First-principles data

HSE run on RaIrPtSe6 [#149] finished: density of states within about 0.2 eV of the Fermi level = 0.536 states/eV per atom